Relaxed structures from a DFT study of these cases:
- interstitial C in Al5Mo (R-3c)
- the rearranged defect that began as C on Al's site in Al5Mo (R-3c)
- interstitial C next to a vacancy of Al in Al5Mo (R-3c)
- the rearranged defect that began as C on Mo's site in Al5Mo (R-3c)

They can include metastable forms and reference structures, such as a clean host or a free molecule. Learned potentials proposed many of the starting structures, and made any amorphous part.

A periodic cell (Al159CMo32), relaxed in r2SCAN:
192
Lattice="-9.8072 5.6622 8.7385 9.8072 5.6622 8.7385 0 11.3244 -8.7385" pbc="T T T"
Al 1.596 11.279 -6.536
Al -0.783 12.717 -6.545
Mo 0 5.659 -4.368
Al 0.016 8.503 -4.431
Al 2.438 12.729 -4.428
Al -2.427 12.757 -4.402
Mo -0.03 14.131 -4.365
Al -0.025 11.305 -4.253
C -3.143 11.282 -3.22
Al 0.84 4.292 -2.18
Al -1.609 5.632 -2.181
Al 0.766 7.09 -2.184
Al 3.281 8.546 -2.18
Al -1.584 8.579 -2.193
Al -4.038 9.849 -2.157
Al 0.837 9.89 -2.181
Al 3.223 11.325 -2.185
Al 0.834 12.752 -2.183
Al 5.742 12.784 -2.188
Al -6.471 14.085 -2.172
Al 3.278 14.106 -2.188
Al -4.121 15.532 -2.172
Al 0.753 15.548 -2.178
Al -3.952 12.698 -2.14
Al -1.585 14.025 -2.13
Al -0.126 11.356 -0.16
Al -0.003 2.829 -0.057
Al -2.447 7.096 -0.066
Al 2.443 7.083 -0.06
Al 4.901 11.322 -0.065
Al -7.353 15.572 -0.061
Al 2.451 15.573 -0.061
Al 7.353 15.566 -0.087
Mo 2.448 4.245 0.004
Mo -4.902 8.498 -0.003
Mo -0.011 8.499 0.001
Mo 4.897 8.493 -0.002
Al -2.445 9.982 0.036
Al -4.898 11.36 -0.034
Mo -7.376 12.754 0.018
Mo 2.469 12.756 0.005
Al 4.889 14.154 0.045
Al -2.449 15.571 -0.049
Al -0.006 5.664 0.064
Al 2.421 9.93 0.055
Mo -2.486 12.811 0.116
Al 0.002 14.136 0.075
Al -4.905 14.163 0.08
Al 1.573 11.375 2.147
Al 6.563 14.125 2.143
Al 6.508 16.951 2.141
Al -3.291 2.874 2.187
Al 1.595 2.868 2.191
Al -0.851 4.194 2.189
Al 4.052 4.2 2.186
Al -3.217 5.664 2.187
Al 1.677 5.662 2.187
Al -5.733 7.127 2.188
Al -0.842 7.119 2.187
Al 4.054 7.121 2.183
Al 6.508 8.449 2.184
Al -3.278 8.467 2.168
Al 1.603 8.456 2.18
Al -5.669 9.917 2.19
Al -0.777 9.921 2.179
Al 4.124 9.91 2.175
Al 6.51 11.349 2.176
Al -8.2 11.373 2.191
Al -3.3 11.377 2.217
Al -5.737 12.703 2.192
Al -0.843 12.712 2.203
Al 4.052 12.687 2.174
Al 8.958 12.712 2.19
Al -8.118 14.155 2.185
Al -3.23 14.175 2.217
Al 1.691 14.167 2.189
Al -5.751 15.616 2.189
Al -0.844 15.607 2.186
Al 4.077 15.616 2.177
Al 8.977 15.604 2.163
Al 1.617 16.946 2.188
Al -3.294 16.951 2.19
Al -5.681 18.399 2.19
Al -4.894 5.659 4.316
Al -0.012 5.654 4.313
Al 4.897 5.663 4.304
Al -7.354 9.909 4.312
Al -2.45 9.907 4.314
Al 2.446 9.92 4.296
Al 7.358 9.907 4.308
Al 4.901 14.122 4.291
Al -4.912 14.158 4.315
Al 0.008 14.165 4.312
Mo 7.335 15.524 4.28
Al -2.451 18.404 4.308
Al 2.443 18.418 4.316
Mo 4.894 2.831 4.368
Al 2.44 4.243 4.433
Mo -7.353 7.078 4.372
Mo -2.452 7.082 4.367
Mo 2.445 7.078 4.366
Mo 7.356 7.077 4.368
Al -4.899 8.494 4.43
Al -0.002 8.494 4.43
Al 4.899 8.495 4.426
Mo -4.909 11.323 4.386
Mo 0.003 11.328 4.368
Mo 4.904 11.321 4.364
Al -7.353 12.739 4.436
Al -2.453 12.748 4.449
Al 2.454 12.737 4.428
Al 7.356 12.722 4.419
Mo -7.339 15.56 4.363
Mo -2.447 15.582 4.381
Mo 2.476 15.579 4.375
Al -4.904 16.987 4.433
Al 0.005 16.99 4.435
Al 4.842 17.029 4.393
Al -2.456 4.227 4.456
Al 5.662 4.247 6.541
Al 3.286 5.705 6.548
Al 5.745 7.036 6.545
Al 3.215 8.495 6.548
Al 5.747 9.955 6.549
Al 5.687 12.744 6.549
Al -1.604 19.772 6.547
Al -6.504 5.697 6.556
Al -1.616 5.682 6.56
Al -8.961 7.034 6.557
Al -4.061 7.024 6.555
Al 0.833 7.023 6.55
Al -6.585 8.49 6.557
Al -1.684 8.484 6.557
Al 8.126 8.5 6.55
Al -4.06 9.948 6.56
Al 0.845 9.952 6.551
Al -6.517 11.281 6.562
Al -1.607 11.278 6.557
Al 3.3 11.285 6.553
Al -4.142 12.74 6.562
Al 0.773 12.742 6.556
Al -1.602 14.202 6.559
Al 3.301 14.204 6.56
Al -4.063 15.528 6.556
Al 0.859 15.533 6.558
Al -1.681 16.987 6.555
Al 3.222 16.994 6.582
Al 0.851 18.451 6.557
Al 0.778 21.23 6.558
Mo -4.907 5.675 8.747
Mo 0.005 5.665 8.745
Mo 4.903 5.664 8.717
Mo 9.804 5.662 8.738
Al -4.906 8.489 8.679
Al 0.003 8.493 8.677
Al 4.906 8.497 8.67
Mo -2.449 9.909 8.741
Mo 2.454 9.911 8.736
Mo 7.354 9.91 8.736
Al -2.452 12.739 8.68
Al 2.457 12.742 8.681
Mo 0.005 14.155 8.739
Al 0.001 16.989 8.681
Mo -2.453 18.394 8.727
Al -7.36 7.072 8.807
Al -2.451 7.074 8.8
Al 2.449 7.079 8.795
Al 7.357 7.086 8.79
Al -4.907 11.321 8.804
Al 0.005 11.325 8.802
Al 4.912 11.329 8.8
Al -2.449 15.568 8.798
Al 2.455 15.576 8.806
Al 0.001 19.813 8.795
Al -0.763 7.078 10.926
Al 4.137 7.083 10.911
Al -3.299 8.535 10.923
Al 1.615 8.539 10.922
Al -0.842 9.866 10.924
Al 4.065 9.873 10.923
Al -3.219 11.324 10.923
Al 1.691 11.325 10.926
Al -0.841 12.785 10.925
Al 1.615 14.114 10.926
Al -0.764 15.573 10.924
Al 0.005 11.324 13.047
Mo 0.002 8.497 13.108
Mo 4.892 8.507 13.098
Al -2.453 9.909 13.165
Al 2.458 9.906 13.178
Al 0.004 14.155 13.17
Al -1.606 11.37 15.286

A periodic cell (Al159CMo32), relaxed in r2SCAN:
192
Lattice="-9.8072 5.6622 8.7385 9.8072 5.6622 8.7385 0 11.3244 -8.7385" pbc="T T T"
Al 1.599 11.274 -6.551
Al -0.786 12.716 -6.56
Al 0.079 8.445 -4.481
Mo -0.007 5.695 -4.359
Al -2.47 12.719 -4.43
Al 2.476 12.739 -4.426
Mo -0.004 14.134 -4.367
Al 0.036 11.427 -4.315
C -0.79 9.93 -3.352
Al 0.834 4.297 -2.181
Al -1.618 5.644 -2.167
Al 0.776 7.074 -2.151
Al 3.268 8.553 -2.175
Al -4.033 9.893 -2.186
Al 0.784 9.902 -2.19
Al 3.198 11.313 -2.181
Al -3.963 12.703 -2.178
Al 0.889 12.786 -2.16
Al 5.743 12.782 -2.183
Al -1.579 13.917 -2.166
Al -6.479 14.086 -2.182
Al 3.3 14.11 -2.178
Al -4.118 15.539 -2.178
Al 0.746 15.545 -2.175
Al -1.617 8.631 -2.12
Al -0.001 2.826 -0.062
Al -4.896 11.333 -0.056
Al 4.901 11.325 -0.065
Al -0.103 11.35 -0.14
Al -2.438 15.545 -0.075
Al -7.346 15.569 -0.077
Al 2.453 15.571 -0.061
Al 7.348 15.574 -0.086
Mo 2.449 4.24 0.006
Al -2.46 7.086 -0.046
Al 2.451 7.081 -0.046
Mo -0.004 8.479 0.031
Mo 4.906 8.492 0.003
Al -2.452 9.978 0.028
Mo 2.488 12.759 0.022
Mo 0.002 16.984 0.005
Al -0.008 5.658 0.078
Al 2.417 9.928 0.064
Mo -2.484 12.776 0.079
Al -4.898 14.147 0.062
Al 0.001 14.136 0.067
Al 4.898 14.16 0.055
Al 8.97 15.622 2.13
Al -3.295 2.87 2.19
Al 1.605 2.861 2.187
Al -0.846 4.19 2.194
Al 4.057 4.199 2.187
Al -3.215 5.658 2.191
Al 1.681 5.66 2.19
Al -5.739 7.12 2.191
Al -0.843 7.115 2.197
Al 4.059 7.125 2.188
Al -3.279 8.461 2.172
Al 1.605 8.451 2.193
Al 6.51 8.456 2.186
Al -5.674 9.911 2.191
Al -0.777 9.914 2.185
Al 4.123 9.919 2.176
Al -8.199 11.378 2.191
Al -3.3 11.364 2.206
Al 1.574 11.373 2.155
Al 6.507 11.362 2.18
Al -5.732 12.702 2.185
Al -0.844 12.702 2.196
Al 4.055 12.691 2.186
Al 8.949 12.706 2.178
Al 6.57 14.14 2.16
Al -8.09 14.163 2.161
Al -3.227 14.162 2.199
Al 1.686 14.163 2.189
Al -5.729 15.614 2.18
Al -0.841 15.604 2.185
Al 4.082 15.612 2.191
Al -3.285 16.941 2.179
Al 1.613 16.942 2.187
Al 6.495 16.954 2.152
Al -5.671 18.395 2.182
Al -0.765 18.399 2.186
Al -4.892 5.651 4.31
Al -0.005 5.651 4.315
Al 4.9 5.665 4.305
Al -7.357 9.912 4.312
Al -2.453 9.903 4.311
Al 2.447 9.92 4.302
Al 7.354 9.918 4.314
Al 4.89 14.148 4.305
Al -4.904 14.156 4.313
Al 0 14.158 4.31
Mo 7.325 15.547 4.286
Mo -7.304 15.567 4.345
Al -2.452 18.401 4.305
Al 2.456 18.398 4.31
Al 2.447 4.242 4.438
Mo -7.355 7.078 4.369
Mo -2.453 7.073 4.373
Mo 2.451 7.076 4.373
Mo 7.356 7.084 4.366
Al -4.901 8.488 4.434
Al -0.002 8.491 4.431
Al 4.9 8.502 4.431
Mo -4.91 11.321 4.381
Mo -0.001 11.324 4.371
Mo 4.902 11.324 4.37
Al -7.334 12.74 4.441
Al -2.455 12.741 4.444
Al 2.446 12.737 4.43
Al 7.334 12.73 4.434
Mo -2.45 15.575 4.373
Mo 2.443 15.572 4.37
Al -4.897 16.986 4.435
Al 0.001 16.987 4.432
Al 4.903 16.985 4.43
Mo 4.9 19.807 4.37
Al -2.444 4.209 4.461
Al 5.666 4.25 6.543
Al -6.502 5.698 6.548
Al -8.96 7.035 6.548
Al 5.744 7.04 6.546
Al 0.851 18.443 6.548
Al -1.608 19.774 6.545
Al -1.615 5.675 6.558
Al 3.287 5.704 6.552
Al -4.059 7.021 6.554
Al 0.835 7.025 6.553
Al -6.589 8.494 6.555
Al -1.685 8.481 6.557
Al 3.215 8.496 6.552
Al 8.122 8.504 6.552
Al -4.061 9.949 6.558
Al 0.842 9.952 6.555
Al 5.746 9.96 6.558
Al -6.519 11.283 6.566
Al -1.61 11.277 6.557
Al 3.3 11.289 6.558
Al -4.145 12.743 6.559
Al 0.769 12.742 6.557
Al 5.688 12.757 6.565
Al -1.609 14.201 6.558
Al 3.309 14.208 6.553
Al -4.068 15.53 6.557
Al 0.847 15.529 6.558
Al -1.682 16.987 6.554
Al 3.237 16.983 6.557
Mo -4.904 5.662 8.737
Mo 4.899 5.671 8.725
Al -4.904 8.488 8.677
Al 0.001 8.492 8.676
Al 4.901 8.493 8.675
Mo -2.453 9.908 8.739
Mo 2.452 9.911 8.74
Mo 7.354 9.892 8.748
Al -2.454 12.741 8.679
Al 2.453 12.746 8.678
Mo -0.002 14.158 8.743
Al 0.001 16.987 8.679
Mo -2.448 18.404 8.732
Mo 2.445 18.4 8.739
Al -7.354 7.072 8.799
Al -2.45 7.067 8.798
Al 2.449 7.077 8.797
Al 7.355 7.082 8.785
Al -4.906 11.323 8.805
Al 0.001 11.327 8.801
Al 4.906 11.324 8.806
Mo 4.885 14.151 8.753
Al -2.451 15.574 8.802
Al 2.454 15.576 8.803
Al 0.006 19.817 8.781
Al 4.125 7.078 10.918
Al -3.294 8.534 10.919
Al 1.61 8.536 10.923
Al -0.841 9.865 10.92
Al 4.065 9.862 10.926
Al -3.219 11.325 10.924
Al 1.688 11.323 10.925
Al -0.842 12.788 10.924
Al 1.613 14.114 10.925
Al -0.764 15.579 10.931
Al 0.004 11.325 13.042
Mo -4.902 8.494 13.105
Mo 0 8.494 13.105
Al -2.452 9.909 13.163
Al 2.459 9.899 13.172
Al -0.001 14.16 13.171
Al 0.777 9.906 15.282
Al -1.606 11.372 15.278
Mo 0.002 11.327 17.449

A periodic cell (Al160CMo31), relaxed in r2SCAN:
192
Lattice="-9.8072 5.6622 8.7385 9.8072 5.6622 8.7385 0 11.3244 -8.7385" pbc="T T T"
Al -0.754 9.938 -6.527
Al -0.019 8.388 -4.504
Al 2.391 12.821 -4.466
Al -0.102 11.405 -4.363
Al -2.472 12.771 -4.429
Mo -2.446 9.927 -4.347
Mo 4.866 14.124 -4.348
C 1.709 11.152 -3.486
Al -1.599 5.629 -2.184
Al 0.798 7.111 -2.19
Al -1.6 8.553 -2.185
Al 0.861 9.823 -2.209
Al -4.055 9.879 -2.182
Al -1.687 11.349 -2.162
Al 3.227 11.27 -2.167
Al 0.877 12.697 -2.217
Al -4.064 12.784 -2.183
Al 5.75 12.798 -2.162
Al -1.588 14.099 -2.178
Al 3.285 14.12 -2.154
Al 0.765 15.554 -2.173
Al 5.679 15.559 -2.167
Al -0.006 2.83 -0.08
Al -2.451 7.09 -0.061
Al -4.915 11.342 -0.06
Al 0.008 11.328 -0.088
Al -2.452 15.569 -0.073
Al 2.456 15.571 -0.052
Al 2.456 7.056 -0.036
Mo -4.901 8.499 -0.004
Mo -0.008 8.487 0.01
Al 2.465 9.894 0.016
Al 4.913 11.318 -0.038
Mo 7.34 12.728 -0.007
Mo -2.47 12.76 0.018
Mo 2.466 12.75 0.02
Al -4.912 14.141 0.047
Al -7.356 15.486 -0.02
Al 7.399 15.554 -0.043
Mo 4.914 16.99 0.01
Al 0.005 5.669 0.062
Al -2.46 9.929 0.073
Al 0.007 14.141 0.058
Al 4.912 14.157 0.079
Al -5.745 15.633 2.144
Al -8.201 16.902 2.06
Al -0.763 1.423 2.164
Al -3.288 2.882 2.174
Al 1.574 2.892 2.157
Al -0.854 4.223 2.175
Al 4.04 4.178 2.201
Al -3.226 5.676 2.18
Al 1.674 5.668 2.188
Al -5.747 7.137 2.182
Al -0.845 7.13 2.183
Al 4.064 7.109 2.202
Al 6.521 8.446 2.197
Al -3.302 8.465 2.183
Al 1.618 8.455 2.181
Al -5.693 9.947 2.178
Al -0.772 9.915 2.179
Al 4.132 9.905 2.186
Al -3.339 11.4 2.184
Al 1.613 11.354 2.174
Al 6.511 11.366 2.184
Al -8.228 11.527 2.159
Al -0.84 12.689 2.176
Al 4.069 12.697 2.191
Al 8.935 12.688 2.162
Al -5.87 12.801 2.186
Al 1.687 14.15 2.188
Al -3.218 14.164 2.173
Al 6.609 14.167 2.193
Al -0.835 15.602 2.179
Al 4.069 15.613 2.188
Al -3.27 16.942 2.164
Al 1.609 16.94 2.185
Al 6.551 16.933 2.187
Al -5.711 18.349 2.2
Al -0.77 18.398 2.185
Al 4.149 18.4 2.184
Al -7.425 15.337 4.109
Al 4.899 5.645 4.316
Al -4.91 5.668 4.307
Al -0.005 5.673 4.31
Al -7.364 9.904 4.286
Al -2.456 9.919 4.3
Al 2.454 9.908 4.305
Al 7.361 9.909 4.304
Al -4.863 14.136 4.305
Al 0.001 14.148 4.307
Al 4.909 14.161 4.309
Al -2.441 18.404 4.32
Al 2.455 18.398 4.295
Mo -0.029 2.888 4.361
Al -2.46 4.258 4.433
Al 2.429 4.258 4.44
Mo -2.456 7.085 4.367
Mo 2.452 7.078 4.378
Al -4.91 8.502 4.424
Al -0.002 8.496 4.427
Al 4.906 8.489 4.436
Mo -9.804 11.314 4.373
Mo -4.908 11.332 4.374
Mo -0.001 11.324 4.366
Mo 4.909 11.324 4.375
Al -7.372 12.653 4.444
Al -2.443 12.737 4.432
Al 2.455 12.737 4.431
Al 7.35 12.738 4.434
Mo -2.445 15.562 4.365
Mo 2.453 15.566 4.365
Al -4.802 16.995 4.424
Al -0.002 16.978 4.435
Al 4.916 16.988 4.431
Mo -0.005 19.811 4.372
Al -4.068 7.033 6.548
Al -6.588 8.481 6.548
Al 8.123 8.491 6.546
Al -8.959 9.956 6.55
Al -4.13 15.519 6.542
Al 3.23 16.976 6.537
Al 0.839 18.433 6.546
Al 3.298 19.772 6.531
Al -4.134 4.244 6.551
Al -6.531 5.684 6.565
Al -1.609 5.702 6.553
Al 3.296 5.696 6.561
Al 0.844 7.03 6.556
Al 5.745 7.025 6.553
Al -1.685 8.492 6.551
Al 3.22 8.493 6.556
Al -4.058 9.938 6.553
Al 0.845 9.95 6.552
Al 5.751 9.956 6.552
Al -6.498 11.252 6.575
Al -1.606 11.275 6.559
Al 3.296 11.283 6.555
Al -4.12 12.723 6.574
Al 0.764 12.741 6.552
Al 5.675 12.748 6.556
Al -6.484 14.15 6.588
Al -1.623 14.2 6.558
Al 3.295 14.201 6.554
Al 0.842 15.532 6.555
Al -1.702 16.971 6.555
Al -1.576 19.77 6.596
Al 0.78 21.22 6.556
Mo -4.893 5.668 8.727
Mo 0.001 5.669 8.743
Al -4.914 8.48 8.682
Al -0.002 8.492 8.677
Al 4.907 8.495 8.674
Mo -7.356 9.898 8.741
Mo -2.457 9.9 8.747
Mo 2.45 9.909 8.738
Mo 7.355 9.913 8.73
Al -2.446 12.732 8.69
Al 2.45 12.75 8.676
Mo -0.001 14.151 8.735
Al -0.001 17.004 8.668
Mo 2.48 18.36 8.654
Al -7.358 7.078 8.767
Al -2.453 7.081 8.791
Al 2.455 7.077 8.803
Al 7.354 7.071 8.791
Al -4.9 11.304 8.822
Al 0 11.321 8.801
Al 4.902 11.331 8.799
Mo -4.875 14.124 8.777
Al -2.457 15.564 8.803
Al 2.443 15.59 8.807
Al 0.109 19.791 8.898
Al -3.32 8.517 10.933
Al 1.607 8.54 10.922
Al -0.853 9.859 10.929
Al 4.059 9.87 10.918
Al -3.221 11.316 10.936
Al 1.685 11.335 10.917
Al -0.836 12.784 10.927
Al 1.61 14.134 10.915
Al -0.756 15.585 10.913
Al -0.001 11.317 13.042
Mo 4.906 8.5 13.095
Mo -2.452 12.731 13.11
Mo 2.451 12.741 13.102
Al -2.455 9.888 13.184
Al 2.449 9.911 13.164
Al 0 14.157 13.165
Al -1.613 11.356 15.286
Al 0.838 12.697 15.276
Mo -0.007 11.326 17.433

A periodic cell (Al160CMo31), relaxed in r2SCAN:
192
Lattice="-9.8072 5.6622 8.7385 9.8072 5.6622 8.7385 0 11.3244 -8.7385" pbc="T T T"
Al -0.783 9.918 -6.528
Al -0.054 8.412 -4.458
Al 2.41 12.83 -4.457
Mo -2.463 9.916 -4.352
Al -2.459 12.74 -4.43
Mo 4.905 14.134 -4.352
Al -0.038 11.326 -4.306
Al 0.844 4.303 -2.184
Al -1.61 5.624 -2.175
Al 0.78 7.123 -2.175
Al -1.634 8.534 -2.171
Al 3.253 8.554 -2.171
Al 0.781 9.848 -2.157
Al -1.709 11.327 -2.163
Al 3.15 11.319 -2.228
Al 0.856 12.723 -2.206
Al -4.074 12.779 -2.187
Al -1.601 14.1 -2.191
Al 3.311 14.101 -2.165
Al 0.771 15.55 -2.186
Al 5.692 15.552 -2.171
Al -0.001 2.828 -0.075
Al -2.467 7.082 -0.051
Al 4.896 11.312 -0.095
Al -2.442 15.574 -0.081
Al 2.457 15.563 -0.058
Al 2.441 7.069 -0.035
Mo -4.91 8.499 0.007
Mo -0.046 8.48 0.041
Mo 4.901 8.473 0.015
Al 2.429 9.9 0.007
Al -0.023 11.327 -0.045
Al -4.92 11.352 -0.049
Mo 2.447 12.744 0.009
Mo 7.364 12.739 0.017
Mo -2.457 12.751 0.002
Al -4.897 14.139 0.03
Al -7.37 15.502 -0.02
Al 7.404 15.547 -0.045
Mo -9.791 16.984 0.001
Mo 4.915 16.977 0.001
Al -0.008 5.666 0.069
Al -2.48 9.927 0.086
Al 0.006 14.14 0.056
Al 4.92 14.144 0.074
Al -5.744 15.626 2.064
Al -8.177 16.945 2.134
Al -0.775 1.41 2.174
Al -3.29 2.871 2.179
Al 1.587 2.894 2.152
Al -0.846 4.207 2.183
Al -3.228 5.666 2.187
Al 1.682 5.666 2.182
Al -5.751 7.148 2.188
Al -0.853 7.121 2.197
Al 4.059 7.111 2.193
Al 6.51 8.447 2.187
Al -3.307 8.468 2.193
Al 1.608 8.453 2.184
Al -0.789 9.916 2.197
Al 4.12 9.906 2.171
Al -5.696 9.976 2.188
Al -3.352 11.432 2.194
Al 1.605 11.351 2.177
Al 6.503 11.363 2.172
Al -8.234 11.504 2.155
Al -0.837 12.698 2.186
Al 4.062 12.688 2.179
Al 8.946 12.7 2.183
Al -5.924 12.87 2.212
Al 1.688 14.145 2.182
Al -3.182 14.18 2.156
Al 6.593 14.158 2.195
Al -0.813 15.61 2.172
Al 4.069 15.607 2.184
Al -3.274 16.931 2.163
Al 1.623 16.939 2.178
Al 6.54 16.927 2.184
Al -5.678 18.348 2.19
Al -0.757 18.394 2.179
Al 4.148 18.394 2.18
Al -7.522 15.366 4.103
Al 4.909 5.646 4.309
Al -4.91 5.671 4.301
Al 0.001 5.659 4.307
Al -7.371 9.916 4.294
Al -2.468 9.936 4.302
Al 2.449 9.904 4.303
Al 7.351 9.904 4.304
Al -4.8 14.178 4.267
Al 0.01 14.152 4.309
Al 4.898 14.154 4.31
Al -2.403 18.409 4.318
Al 2.461 18.4 4.297
Mo -0.006 2.825 4.362
Al -2.451 4.246 4.429
Al 2.451 4.251 4.43
Mo -7.357 7.083 4.367
Mo -2.457 7.085 4.367
Mo 2.451 7.068 4.376
Al -4.917 8.518 4.429
Al -0.006 8.495 4.434
Al 4.901 8.487 4.43
Mo -0.001 11.322 4.376
Mo 4.902 11.32 4.367
Mo 9.787 11.314 4.376
Mo -4.921 11.389 4.386
Al -7.435 12.642 4.439
Al 2.451 12.735 4.428
Al 7.33 12.724 4.44
Al -2.434 12.758 4.437
Mo -2.379 15.572 4.361
Mo 2.456 15.566 4.365
Al -4.76 17.041 4.377
Al 0.017 16.985 4.435
Al 4.911 16.984 4.428
Mo 0.009 19.818 4.372
C -5.911 15.618 5.235
Al -4.128 4.245 6.537
Al -1.611 5.708 6.545
Al -4.066 7.046 6.534
Al -1.688 8.506 6.545
Al -4.153 15.548 6.518
Al 3.229 16.978 6.541
Al 3.301 19.781 6.533
Al -6.526 5.691 6.56
Al 3.3 5.696 6.559
Al -8.965 7.039 6.552
Al 0.844 7.027 6.551
Al 5.749 7.022 6.552
Al -6.588 8.493 6.551
Al 3.218 8.491 6.552
Al 8.12 8.493 6.551
Al -4.066 9.965 6.553
Al 0.839 9.951 6.556
Al 5.744 9.953 6.554
Al -6.505 11.274 6.576
Al -1.615 11.291 6.559
Al 3.288 11.281 6.554
Al 0.763 12.743 6.554
Al 5.659 12.745 6.56
Al -4.125 12.751 6.579
Al -1.626 14.211 6.564
Al 3.284 14.2 6.559
Al 0.836 15.536 6.557
Al 5.73 15.538 6.562
Al -1.699 16.969 6.566
Al -4.034 18.433 6.579
Al 0.846 18.438 6.551
Al -1.572 19.763 6.596
Al 0.78 21.225 6.564
Mo -4.868 5.682 8.681
Mo 0.007 5.661 8.729
Al -4.9 8.485 8.678
Al 0.001 8.491 8.674
Al 4.907 8.49 8.673
Mo -7.356 9.902 8.735
Mo -2.45 9.901 8.745
Mo 2.452 9.908 8.738
Mo 7.35 9.905 8.74
Al -2.454 12.738 8.686
Al 2.448 12.75 8.68
Mo 0.002 14.151 8.738
Al 0.003 17.005 8.671
Mo 2.484 18.368 8.661
Al -7.337 7.08 8.779
Al -2.445 7.084 8.788
Al 2.457 7.075 8.797
Al 7.357 7.066 8.795
Al -4.903 11.317 8.817
Al -0.002 11.325 8.804
Al 4.895 11.329 8.802
Al -2.468 15.572 8.797
Al 2.442 15.592 8.807
Al 0.115 19.785 8.904
Al -3.3 8.518 10.928
Al 1.613 8.54 10.92
Al -5.751 9.834 10.929
Al -0.843 9.863 10.927
Al 4.062 9.866 10.918
Al -3.219 11.318 10.929
Al 1.686 11.336 10.921
Al -0.839 12.789 10.927
Al 1.609 14.142 10.92
Al -0.766 15.587 10.91
Al 0.003 11.323 13.049
Mo 4.912 8.493 13.094
Mo -2.45 12.732 13.11
Al -2.445 9.895 13.184
Al 2.453 9.912 13.166
Al -0.003 14.159 13.17
Al -1.603 11.36 15.299
